PBEsol on rescaled r2SCAN geometries predicts that cleavage along a (111) plane doped with Mo at Ir sites in Ir (Fm-3m) (3.91 Mo per nm² or 1 per 4 primitive cells of the plane, neutral cell, cut between atomic planes 2.22 Å apart) (remark: the same calculation in r2SCAN missed its lab check) has a change in relaxed ideal work of fracture per Mo atom (energy at the new surface minus that in the bulk, negative if embrittling) of 0.38 eV and a relative change in relaxed cleavage energy compared with the pristine crystal of 4.4 %.

PBEsol gives Hf₀.₅Zr₀.₅O₂:Zn (Pca2₁, 3.12% cation-site substitution, 1.56% of O sites vacant for charge balance) (clamped to the polar phase's (111) plane at +2% biaxial strain, in its own lowest orientation, one quasi-random Zr16Hf15ZnO63 cell) (remark: not checked against measurements) a shortest pseudocubic lattice parameter of 5.076 Å, a length of the middle pseudocubic axis of 5.096 Å and a length of the longest pseudocubic cell edge of 5.289 Å.

r2SCAN+rVV10 gives the band of the symmetric Mo-N stretch of N bonded to three Ga and Mo (mixed with the Ga-N stretch of N bonded to three Ga and Mo; one mode per cell) at the reacting site after the step MoO2Cl2 → MoO2Cl* + Cl* on bare GaN(10-10) (1.0 nm² cell) (remark: not checked against measurements; the product may have lower forms) an absolute IR intensity A per cell (E-field perpendicular to the surface) of 27 km/mol.

PBEsol on HSE06 geometries predicts that N on O's site next to Ta on Hf's site in HfZrO4 (Pc) (polar orthorhombic phase, Hf and Zr in alternate (001) planes, charge +1, spin 1/2, on the O site with 2 Hf and 1 Zr at a mean 2.11 Å, about C1 symmetry, nucleus: Ta with 1 N at 2.00 Å and 6 O at 2.01 to 2.17 Å, part of the defect, 2.0 Å from the atom with the most spin) (remark: transition-metal guests' couplings missed their lab check; this charge is never the stable one; the PAW potential made test molecules' isotropic parts too large; the isotropic part lacks core polarization) has an isotropic hyperfine coupling constant of ¹⁸¹Ta of -73.0 MHz.

LAK on r2SCAN geometries gives an O atom (bonded to 2 Ga and 1 Zn; 3.04 Å from the defect) at an O vacancy with one H 3.4 Å away (charge -1; as H on metal; the missing O was bonded to 1 Ga and 2 Zn; the metals nearest to the vacant site are Zn at 1.6 Å, Zn at 1.7 Å, Zn at 2.1 Å, Zn at 2.2 Å and Zn at 3.3 Å) in amorphous In-Ga-Zn oxide (In:Ga:Zn = 1:1:4) (remark: such values missed their lab check; a learned potential made the glass; it may ionize in a larger cell; metals trap two of the electrons, and in HSE06 such forms are almost never as stable as charge +1; includes a lasting rearrangement of the glass) a ¹⁷O C_Q of 4.17 MHz.

PBEsol predicts that Al/H co-doped o-HfO₂ (nonpolar Pbcn, Al on 3.12% of cation sites, H on 1.56% of anion sites) (stress-free, one quasi-random Hf31AlO63H cell) (remark: not checked against measurements) has a total energy difference with respect to the polar Pca2_1 polymorph of 59.3 meV per formula unit.

DD-PBE0 predicts that interstitial oxygen in amorphous indium gallium zinc oxide (In:Ga:Zn = 1:2:1) (at a site where it rests at charge 0 as a peroxide ion, with O bonded to In at 2.11 Å, In at 2.21 Å, and O bonded to Zn at 2.03 Å, Zn at 2.21 Å, In at 2.25 Å, Fermi level at the conduction band minimum, against ½O2) (remark: a learned potential made the glass; not checked against measurements, and a related check on crystals missed; a single hole may be bound too weakly; one site in one model) has an E_f (q = -1) of 0.01 eV.

PBE0-D3(BJ)//ωB97X-D3(BJ) gives the gas-phase dissociative ionization e⁻ + WO2(OtBu)2 → WO(OtBu)2⁺ + O + 2 e⁻ (remark: not checked against measurements) a 0 K thermochemical threshold energy of 13.63 eV.

RPBE//r2SCAN+rVV10 gives the reaction O-SiHMe(OEt)* + O3 → O-SiH(OEt)(OOOMe)* (oxidant's insertion; following O-H* + SiHMe(OEt)2 → O-SiHMe(OEt)* + EtOH; the grafted Si is bonded to one O of the surface) on hydroxylated α-cristobalite SiO₂(101) with 4.9 single silanols per nm² (1.63 nm² cell) (remark: not checked against measurements; a lower path may exist; one determinant describes ozone poorly) a transition-state energy relative to the adsorbed state of 0.82 eV, a ΔE_TS with reactants at infinite separation as reference of 1.04 eV, a reverse barrier height E_b,rev of 3.07 eV and an overall barrier height, largest energy difference between any state and a later, higher one of 1.04 eV.

rev-vdW-DF2 gives the reaction Pt(cod)* + O* → Pt* + cyclo[CH(O)CH2CH2CHCHCH2CH2CH]* on Pt(111) (cod: 1,5-cyclooctadiene) (remark: this method missed its lab check; the saddle is only one stage's, and another may be higher; DFT didn't follow the whole path) a ΔE‡ from the separately adsorbed reactants of 2.56 eV.

PBEsol ΔSCF on r2SCAN+rVV10 geometries gives an O atom (in C3NiO3; bonded to C; one of 3 alike) of the adsorbed product of the step Ni(CO)4 → Ni(CO)3* + CO* on bare Cu(111) surface (coverage 1.14 per nm²) (remark: its lab check passed, but had no case like this; the product may have lower forms) an E_B(O 1s) (E_F = 0, calibrated to one experimental line) of 532.46 eV.

LDA gives boron phosphide stacked AbA Ca on MoSSe whose S, Mo and Se planes run from the bottom up (sites lettered from the bottom, anions in capitals, strained to a common lattice) (remark: not checked against measurements) a stacking energy relative to AbA Bc of 51.72 meV per unit cell, a vertical separation between the closest atomic planes of neighboring layers of 3.624 Å, a potential step (top vacuum minus bottom vacuum) of 884.5 mV and a rigid-layer breathing mode frequency of 46.3 cm^-1.

optB86b-vdW on r2SCAN geometries gives vacancy-mediated Cd diffusion in TaC (tantalum carbide) (Fm-3m) (on Ta's site, paired with a vacancy of Ta) (remark: not checked against measurements) a vacancy–solute binding energy, positive for attraction of -0.05 eV.

HISS predicts that the C_O defect in HfO₂ (hafnium oxide) (Pca2₁) (on the O site with 4 Hf neighbours at a mean 2.18 Å, net spin 1 μB at charge +3 and 0 μB at charge +2) (remark: it has rearranged away from the named sites; such values missed their lab check) has a vertical emission energy for radiative capture of an electron by the defect in charge state +3 of 2.16 eV, an E_abs for electron photoemission to the conduction band from q = +2 (vertical) of 4.71 eV, a vertical emission energy for recombination of a valence band hole with the defect in charge state +2 of 2.26 eV and a vertical optical ionization energy, hole to the valence band, initial charge state +3 of 4.81 eV.

DD-r2SCAN gives Mo on Al's site in wurtzite AlN (P63mc) (net spin 2 μB at charge +1 and 1 μB at charge 0) (remark: the spin is unsure) a configuration-coordinate difference ΔQ between the q = +1 and q = 0 equilibrium geometries of 1.71 amu^½ Å and a max. atomic displacement, +1/0 of 0.15 Å.

r2SCAN+rVV10 gives the reaction GeH2(g) + Cl* → GeH2Cl* (insertion in a surface bond) at a surface Si atom on Cl-passivated Si(111) (1.15 nm² cell) (remark: the saddle covers only part of the step; the saddle may be that of another motion) a vibrational zero-point contribution to the energy barrier from the adsorbed state of 0.05 eV and a ZPE correction to the TS energy (relative to separated reactants) of 0.11 eV.

r2SCAN+rVV10 gives a free-standing (100) film of 6 cation layers cut from polar orthorhombic (Pca21) Hf0.5Zr0.5O2 (polar axis c, Hf and Zr in alternate planes, 1×2 cell, bare, doped with 2 Ga for Hf and 1 O vacancy per 51 Å² cell, dopants in the middle layers) (remark: not checked against measurements; the doped film is only metastable) a mean bond-vector displacement upon doping in cation plane 1, counted from the undoped film's higher-vacuum-level face of 0.28 Å, a mean bond-vector displacement upon doping in cation plane 2, counted from the undoped film's higher-vacuum-level face of 0.52 Å, a mean bond-vector displacement upon doping in cation plane 3, counted from the undoped film's higher-vacuum-level face of 0.61 Å, a mean bond-vector displacement upon doping in cation plane 4, counted from the undoped film's higher-vacuum-level face of 0.41 Å, a mean bond-vector displacement upon doping in cation plane 5, counted from the undoped film's higher-vacuum-level face of 0.12 Å and a mean bond-vector displacement upon doping in cation plane 6, counted from the undoped film's higher-vacuum-level face of 0.08 Å.

ωB97X-D3(BJ) predicts that the gas-phase transition state en route from OsO₄ and HBr to the addition product OsO₃(OH)Br (singlet path) has an absolute value of the imaginary frequency of 1101 cm^-1 and a total Hirshfeld charge of the reactant 1 fragment of 0.14 e.

r2SCAN+rVV10//rev-vdW-DF2 gives the splitting of surface-bound SiH₃N(CH₃)₂ into adsorbed SiH₂N(CH₃)₂ and one hydrogen adatom on the silicon-terminated (10-12) face of NbSi₂ precovered with 16.3 fluorine atoms per square nanometer (1.53 nm² cell) (remark: the same calculation in rev-vdW-DF2 missed its lab check on clean surfaces' barriers; the layer has a lower arrangement that the search missed; the surface itself rearranges; the layer rearranges into a higher form than its reference, and a lower one may exist; may include a further rebuilding of the surface; it binds differently on the clean surface) a coverage-induced shift of the transition-state energy from its clean-surface value, both relative to the gas phase of 2.03 eV.

r2SCAN predicts that S at the asymmetric 104° grain boundary (2 -3 5)/(-1 0 -1) in MnP-type NiSi (lowest arrangement found, 3.16 solute atoms per nm²) (remark: not checked against measurements; the solute changed the boundary's structure; counted from an added atom in the bulk, though it's lower there on a host's site; a lower structure may exist) has a segregation energy from an interstitial site in bulk NiSi (negative if bound) (mean per solute atom) of -3.33 eV.

r2SCAN ΔSCF on HSE06 geometries predicts that an O atom (bonded to 1 H at 0.98 Å, 2 Zn at 1.96 to 2.05 Å and 1 Hf at 2.31 Å; bonded to the added H; 0.8 Å into the amorphous InGaZn4O7 from the interface) at an O vacancy with added 2 H (charge +4; 0.5 Å into the amorphous InGaZn4O7 from the interface) in a stack of a-HfO₂ on a-InGaZn₄O₇ (remark: atoms' shifts narrowly missed their lab check; one small model of the interface; includes a wider rearrangement of the stack; an unsure alignment; atoms move off their sites; the passivant doesn't stay bonded at the defect; the defect has rebonded away from its first site) has an O 1s BE shift (reference: mean peak position inside the amorphous InGaZn₄O₇, defect absent) of 2.20 eV.

RPBE//rev-vdW-DF2 gives the reaction 1/2 [ScBr3]2(g) + 5/2 SiH3CH3(g) → ScSi(s) + 3/2 SiBr2(g) + 5/2 H2(g) + 5/2 CH4(g) (remark: this method missed its lab check, putting depositions too far uphill) a ΔE_el for the reaction of 2.57 eV, a Δ_rG at 200 °C, p_i = 1 bar for every gas of 0.63 eV, a Δ_rG at 300 °C, p_i = 1 bar for every gas of 0.24 eV and a Δ_rG at 400 °C, p_i = 1 bar for every gas of -0.15 eV.

RPBE//r2SCAN+rVV10 predicts that the reaction O-ZnEt* + H2O → O-Zn(OH)* + C2H6 (co-reactant's ligand exchange; following O-H* + ZnEt2 → O-ZnEt* + C2H6; the grafted Zn is bonded to one O and one OH of the surface) on hydroxylated rutile SnO₂ (110) surface with terminal and bridging OH densities of 4.7 and 4.7 nm⁻² respectively (1.29 nm² cell) (remark: r2SCAN+rVV10 missed its lab check on barriers; a lower path may exist; other bonds change too; sensitive to the slab's thickness) has a reverse activation energy from the adsorbed products of 1.39 eV.

HSE06 predicts that Li_Ga–Ti_Ga in β-Ga₂O₃ (charge +2, spin 3/2, on the Ga site with 4 O at a mean 1.84 Å and the Ga site with 6 O at a mean 2.00 Å, about Cs symmetry, nucleus: Ga with 4 O at 1.82 to 1.89 Å, 3.54 Å from the atom with the most spin, mean of 2 alike) (remark: the ground state is unsure; the isotropic part lacks core polarization) has a ⁶⁹Ga isotropic hyperfine coupling of -25.9 MHz and a dipolar hyperfine coupling T(⁶⁹Ga) (A∥ = A_iso + 2T) of 0.41 MHz.